Calculated properties

HSE06 (partly with r²SCAN force constants) + T-matrix and Boltzmann transport gives W on Zn's site in ZnInGaO4 [R3m] (ordered model, charge +4, no free-carrier scattering, 1e20 defects/cm³) (remark: the same calculation in r2SCAN missed its lab check on dopants that give free carriers; the defect's scattering is probably a little low; the real, disordered material conducts heat much less well) a mean phonon-defect scattering rate (0.5 THz) of 0.086 ns⁻¹ and a mean phonon-defect scattering rate (1 THz) of 1.7 ns⁻¹.